Calculated properties

| Formula | Space group | Case | Theory | Remark | Result |
|---|---|---|---|---|---|
| LiSm2Rh2 | Immm | - | r²SCAN | - | ρ 8.34 g/cm^3; energy relative to competing phases 2 meV/atom; electronic DOS g(E_F) 0.50 per eV per atom |
| TiW | Cmmm | - | r²SCAN | the magnetic order is undecided | maximum local magnetic moment 0.10 Bohr magnetons; magnetisation μ_0M 0.05 T; magnitude of the spin polarisation P at the Fermi energy 3 %; energy of the lowest non-ferromagnetic order relative to the ferromagnetic state 0.0 meV per magnetic atom |
| ZrPtSn | P6̄2m | - | r²SCAN | - | ρ 11.24 g/cm^3; energy relative to competing phases 266 meV/atom; cohesive energy 5.74 eV/atom; electronic DOS g(E_F) 0.24 per eV per atom |
| Li₂Mn₃F₈ | R3̄m | start: HSE06 | DFT (HSE06) | - | HSE06 starting-point band gap for G0W0 4.56 eV |
| LiFeMoO₄Cl | P2₁/m | - | r2SCAN+U | - | net spin moment 0.0 μB per atom |
| Hf2ZnC | Cmcm | - | r²SCAN | - | atomic volume 16 Å³/atom |
| Mn₃Co₂RuAs₃ | Amm2 | - | r²SCAN | - | ρ 8.19 g/cm^3; energy relative to competing phases 46 meV/atom; cohesive energy 4.09 eV/atom; electronic DOS g(E_F) 0.48 per eV per atom |
| Fe₃SnSi₂ | P6/mmm | - | r²SCAN | - | formation energy 0.0 eV/atom |